Calculated properties

compound & symmetry & case & theory & remark & result \\
\hline
Ni$_{12}$Y$_2$As$_7$ & P$\bar{6}$ & r²SCAN geometry & LAK & - & ρλ along the a axis at constant λ 50.5 ×10⁻¹⁶ Ω m²; (ρ₀λ)_c, constant mean free path 14.3 ×10⁻¹⁶ Ω m²; product of bulk resistivity and electron mean free path ρ$_{0λ}$ (constant λ, conductivity averaged over directions) 27.4 ×10⁻¹⁶ Ω m² \\
Ni2Ga & P63/mmc & r2SCAN structure & r2SCAN+SOC & the lattice has imaginary phonons at 295 K in one or more functionals & ρλ along the a axis at constant λ 9.38 ×10⁻¹⁶ Ω m²; (ρ₀λ)_c, constant mean free path 24.1 ×10⁻¹⁶ Ω m²; product of bulk resistivity and electron mean free path ρ$_{0λ}$ (constant λ, conductivity averaged over directions) 11.8 ×10⁻¹⁶ Ω m² \\
VNbP & Pnma & structure optimized with r2SCAN, axes chosen so that c > a > b & GGA-PBEsol & - & ρλ along the a axis at constant λ 9.07 ×10⁻¹⁶ Ω m²; resistivity–mean free path product for transport along b, constant-λ approximation 12.7 ×10⁻¹⁶ Ω m²; (ρ₀λ)_c, constant mean free path 13.9 ×10⁻¹⁶ Ω m²; product of bulk resistivity and electron mean free path ρ$_{0λ}$ (constant λ, conductivity averaged over directions) 11.5 ×10⁻¹⁶ Ω m² \\
fcc Cs & - & r²SCAN geometry & r2SCAN+SOC & - & ρλ at constant λ 31.6 ×10⁻¹⁶ Ω m² \\
Bi$_3$Ba & Pm$\bar{3}$m & r²SCAN geometry & HSE & without dispersion, so weakly bound layers or chains may lie too far apart; the lattice has imaginary phonons at 295 K in one or more functionals & ρλ at constant λ 13.6 ×10⁻¹⁶ Ω m² \\
Pt2Ga3 & P-3m1 & r2SCAN structure & r2SCAN+SOC & - & ρλ along the a axis at constant λ 13.6 ×10⁻¹⁶ Ω m²; (ρ₀λ)_c, constant mean free path 27.6 ×10⁻¹⁶ Ω m²; product of bulk resistivity and electron mean free path ρ$_{0λ}$ (constant λ, conductivity averaged over directions) 16.3 ×10⁻¹⁶ Ω m² \\
Cr3Si-type Mo$_3$Si & - & r²SCAN geometry & r²SCAN & - & ρλ at constant λ 9.61 ×10⁻¹⁶ Ω m² \\
Ni$_4$Ti$_3$ & R$\bar{3}$ & r²SCAN geometry & LAK & - & ρλ along the a axis at constant λ 21.3 ×10⁻¹⁶ Ω m²; (ρ₀λ)_c, constant mean free path 13.5 ×10⁻¹⁶ Ω m²; product of bulk resistivity and electron mean free path ρ$_{0λ}$ (constant λ, conductivity averaged over directions) 17.9 ×10⁻¹⁶ Ω m² \\
NbS & P$\bar{6}$m2 & r²SCAN geometry & HSE & - & ρλ along the a axis at constant λ 9.39 ×10⁻¹⁶ Ω m²; (ρ₀λ)_c, constant mean free path 6.36 ×10⁻¹⁶ Ω m²; product of bulk resistivity and electron mean free path ρ$_{0λ}$ (constant λ, conductivity averaged over directions) 8.10 ×10⁻¹⁶ Ω m² \\
Ni$_4$Y$_3$B$_4$C$_3$ & I4/mmm & r²SCAN geometry & HSE & - & ρλ along the a axis at constant λ 16.9 ×10⁻¹⁶ Ω m²; (ρ₀λ)_c, constant mean free path 40.1 ×10⁻¹⁶ Ω m²; product of bulk resistivity and electron mean free path ρ$_{0λ}$ (constant λ, conductivity averaged over directions) 20.9 ×10⁻¹⁶ Ω m² \\
Nb2B3 & Cmcm & - & RPBE & not checked against measurements & ρλ along the a axis at constant λ 11.1 ×10⁻¹⁶ Ω m²; resistivity–mean free path product for transport along b, constant-λ approximation 14.4 ×10⁻¹⁶ Ω m²; (ρ₀λ)_c, constant mean free path 8.63 ×10⁻¹⁶ Ω m²; product of bulk resistivity and electron mean free path, averaged over current directions, with constant mean free path 10.9 ×10⁻¹⁶ Ω m² \\
C40 VSi$_2$ & P6$_2$22 & - & r²SCAN & not checked against measurements & ρλ along the a axis at constant λ 18.1 ×10⁻¹⁶ Ω m²; (ρ₀λ)_c, constant mean free path 16.6 ×10⁻¹⁶ Ω m²; product of bulk resistivity and electron mean free path, averaged over current directions, with constant mean free path 17.5 ×10⁻¹⁶ Ω m² \\